## monoclinic ZrO2 (P21/c), Cl on O's site next to a vacancy of O, charge 0, spin 1/2, on the O site with 3 Zr at a mean 2.09 Å and the O site with 3 Zr at a mean 2.09 Å, about C1 symmetry, nucleus: Zr with 6 O at 2.03 to 2.32 Å and 1 Cl at 2.47 Å, 4.59 Å from the atom with the most spin
HSE06 hybrid DFT results
remark: hardly checked against measurements for such a metal; much of the isotropic part may be the PAW potential's error; the isotropic part is numerically unsure by about 3 MHz; the orbital term is left out, and may be large; the isotropic part lacks core polarization
a_iso(⁹¹Zr): -5.68 MHz

## HfZrO4 (Pc), W on Hf's site next to a vacancy of Zr, polar orthorhombic phase, Hf and Zr in alternate (001) planes, charge -1, spin 1/2, about C1 symmetry, nucleus: Zr with 7 O at 2.00 to 2.29 Å, 2.13 Å from the atom with the most spin
PBEsol on HSE06 geometries results
remark: this charge is never the stable one; the isotropic part is numerically unsure by about 3 MHz; the isotropic part lacks core polarization
a_iso(⁹¹Zr): 9.81 MHz